1. an isolated pair of neutral In and Ir atoms, lowest electronic state found, relative to the separate atoms: scalar-relativistic MP2 (remark: not checked against measurements; lacks spin-orbit coupling, which matters here) interaction energy (1.8 Å apart) 5.481 eV, interaction energy (2 Å apart) -0.108 eV, interaction energy (2.2 Å apart) -2.353 eV, interaction energy (2.4 Å apart) -2.511 eV
2. isolated neutral S–Re diatomic system, lowest-lying state found, measured from the free-atom dissociation limit: scalar-relativistic PBE0 (remark: not checked against measurements; lacks spin-orbit coupling, which matters here) interaction energy (1.6 Å apart) 3.168 eV, interaction energy (1.8 Å apart) -2.029 eV, interaction energy (2 Å apart) -3.813 eV
3. isolated neutral B–Sr diatomic system, lowest-lying state found, measured from the free-atom dissociation limit: scalar-relativistic PBE0 (remark: not checked against measurements) interaction energy (0.125 Å apart) 8972.7 eV, interaction energy (0.15 Å apart) 6475.3 eV, interaction energy (0.2 Å apart) 3745.5 eV, interaction energy (0.25 Å apart) 2417.9 eV, interaction energy (0.3 Å apart) 1664.2 eV, interaction energy (0.35 Å apart) 1163.4 eV
4. an isolated pair of neutral Ca and Ir atoms, lowest electronic state found, relative to the separate atoms: scalar-relativistic MP2 (remark: not checked against measurements; lacks spin-orbit coupling, which matters here) interaction energy (2 Å apart) -1.953 eV
5. isolated neutral K–Rb diatomic system, lowest-lying state found, measured from the free-atom dissociation limit: scalar-relativistic r2SCAN (remark: not checked against measurements) interaction energy (2 Å apart) 5.616 eV, interaction energy (2.2 Å apart) 3.058 eV, interaction energy (2.4 Å apart) 1.710 eV, interaction energy (2.6 Å apart) 0.967 eV, interaction energy (2.8 Å apart) 0.521 eV, interaction energy (3 Å apart) 0.226 eV
6. isolated neutral Mo–Os diatomic system, lowest-lying state found, measured from the free-atom dissociation limit: scalar-relativistic r2SCAN (remark: not checked against measurements; lacks spin-orbit coupling, which matters here) interaction energy (1.1 Å apart) 134.9 eV, interaction energy (1.2 Å apart) 80.05 eV, interaction energy (1.3 Å apart) 45.99 eV, interaction energy (1.4 Å apart) 25.08 eV, interaction energy (1.5 Å apart) 12.41 eV, interaction energy (1.6 Å apart) 4.891 eV
7. isolated neutral Co–Tc diatomic system, lowest-lying state found, measured from the free-atom dissociation limit: scalar-relativistic PBE0 (remark: not checked against measurements) interaction energy (0.6 Å apart) 1000.2 eV, interaction energy (0.7 Å apart) 534.9 eV, interaction energy (0.8 Å apart) 298.4 eV, interaction energy (0.9 Å apart) 173.0 eV, interaction energy (1 Å apart) 102.3 eV, interaction energy (1.1 Å apart) 60.33 eV
8. isolated neutral Rb–Au diatomic system, lowest-lying state found, measured from the free-atom dissociation limit: scalar-relativistic MP2 (remark: not checked against measurements) interaction energy (0.5 Å apart) 3429.7 eV, interaction energy (0.6 Å apart) 1838.6 eV, interaction energy (0.7 Å apart) 1069.7 eV, interaction energy (0.8 Å apart) 647.7 eV, interaction energy (0.9 Å apart) 396.8 eV, interaction energy (1 Å apart) 246.1 eV
9. isolated neutral Li–Kr diatomic system, lowest-lying state found, measured from the free-atom dissociation limit: scalar-relativistic LDA (remark: not checked against measurements) interaction energy (0.35 Å apart) 674.1 eV, interaction energy (0.4 Å apart) 497.5 eV, interaction energy (0.45 Å apart) 370.7 eV, interaction energy (0.5 Å apart) 278.5 eV, interaction energy (0.6 Å apart) 163.5 eV, interaction energy (0.7 Å apart) 102.5 eV
10. isolated neutral V–Pb diatomic system, lowest-lying state found, measured from the free-atom dissociation limit: scalar-relativistic CCSD(T) (remark: not checked against measurements) interaction energy (0.45 Å apart) 3381.8 eV, interaction energy (0.5 Å apart) 2463.7 eV, interaction energy (0.6 Å apart) 1365.6 eV, interaction energy (0.7 Å apart) 778.7 eV, interaction energy (0.8 Å apart) 466.1 eV, interaction energy (0.9 Å apart) 292.8 eV
11. isolated neutral Y–Y atom pair, lowest-lying state found, measured from the free-atom dissociation limit: scalar-relativistic r2SCAN (remark: not checked against measurements) interaction energy (0.3 Å apart) 9493.6 eV, interaction energy (0.35 Å apart) 6334.1 eV, interaction energy (0.4 Å apart) 4448.8 eV, interaction energy (0.45 Å apart) 3247.5 eV, interaction energy (0.5 Å apart) 2323.7 eV, interaction energy (0.6 Å apart) 1264.9 eV
12. isolated neutral Ge–Se diatomic system, lowest-lying state found, measured from the free-atom dissociation limit: scalar-relativistic r2SCAN (remark: not checked against measurements) interaction energy (0.6 Å apart) 972.6 eV, interaction energy (0.7 Å apart) 554.1 eV, interaction energy (0.8 Å apart) 313.3 eV, interaction energy (0.9 Å apart) 185.7 eV, interaction energy (1 Å apart) 114.4 eV, interaction energy (1.1 Å apart) 71.99 eV
13. isolated neutral Zn–Os diatomic system, lowest-lying state found, measured from the free-atom dissociation limit: scalar-relativistic ωB97M-V (remark: not checked against measurements; lacks spin-orbit coupling, which matters here) interaction energy (1 Å apart) 164.9 eV, interaction energy (1.1 Å apart) 103.2 eV, interaction energy (1.2 Å apart) 65.47 eV, interaction energy (1.3 Å apart) 42.22 eV, interaction energy (1.4 Å apart) 27.70 eV, interaction energy (1.5 Å apart) 18.05 eV
14. isolated neutral Mn–Co diatomic system, lowest-lying state found, measured from the free-atom dissociation limit: scalar-relativistic r2SCAN (remark: not checked against measurements; r2SCAN's free Co atom has a configuration that isn't the lowest in CCSD(T)) interaction energy (0.8 Å apart) 174.2 eV, interaction energy (0.9 Å apart) 101.4 eV, interaction energy (1 Å apart) 58.45 eV, interaction energy (1.1 Å apart) 33.20 eV, interaction energy (1.2 Å apart) 18.91 eV, interaction energy (1.3 Å apart) 11.06 eV
15. isolated neutral Cr–Kr diatomic system, lowest-lying state found, measured from the free-atom dissociation limit: scalar-relativistic Hartree-Fock (remark: not checked against measurements) interaction energy (0.6 Å apart) 831.6 eV, interaction energy (0.7 Å apart) 507.1 eV, interaction energy (0.8 Å apart) 315.7 eV, interaction energy (0.9 Å apart) 199.6 eV, interaction energy (1 Å apart) 129.8 eV, interaction energy (1.1 Å apart) 86.58 eV
16. isolated neutral O–Sb diatomic system, lowest-lying state found, measured from the free-atom dissociation limit: scalar-relativistic r2SCAN (remark: not checked against measurements) interaction energy (1.1 Å apart) 39.75 eV, interaction energy (1.2 Å apart) 21.51 eV, interaction energy (1.3 Å apart) 10.12 eV, interaction energy (1.4 Å apart) 3.249 eV, interaction energy (1.5 Å apart) -0.732 eV, interaction energy (1.6 Å apart) -2.885 eV